Computed values

DFT (r2SCAN) run on FeCoAl2 (Fm-3m) finished: elastic constant C44 = 160.0 GPa, isotropic Poisson ratio (VRH) = 0.211, polycrystalline longitudinal sound velocity = 7.930 km s⁻¹, v_t (polycrystal) = 4.798 km s⁻¹, Debye temperature from elastic wave velocities = 702.7 K
DFT-PBEsol run on Ga2AlB2Sb5 (No. 160) finished: elastic constant C44 = 33.29 GPa, isotropic Poisson ratio (VRH) = 0.257, theoretical Vickers hardness (H_v, empirical model) = 5.596 GPa, polycrystalline longitudinal sound velocity = 4.550 km s⁻¹, v_t (polycrystal) = 2.603 km s⁻¹, Debye temperature from elastic wave velocities = 297.7 K